Calculations on the reaction Si-N-H* + Si2Cl6 → Si-N-Si(SiCl3)Cl2* + HCl (next cycle's ligand exchange; following N-H* + SiCl4 → N-SiCl3* + HCl and then N-SiCl3* + NH3 → N-SiCl2(NH2)* + HCl and then N-SiCl2(NH2)* + NH3 → N-SiCl(NH2)2* + HCl and then N-SiCl(NH2)2* + NH3 → N-Si(NH2)3* + HCl; the grafted Si is bonded to one NH of the surface; SiCl3 = trichlorosilyl) on β-Si3N4(0001) with 6.0 NH2 and 6.0 NH per nm² (1.50 nm² cell) with r²SCAN+rVV10 yield a final-state Si–N bond length (new bond) of 1.68 Å.

With r²SCAN+rVV10, we obtain for the etch step (*Si)2(*SiI)SiI + NH3(g) → (*Si)2(*SiI)Si(NH2) + HI(g) (NH3 replacing I) on Si(100)-(2×1), with one I on each dimer atom (1.18 nm² cell) (remark: includes the strain of a crowded layer) a product Si-N bond length (new bond) of 1.71 Å.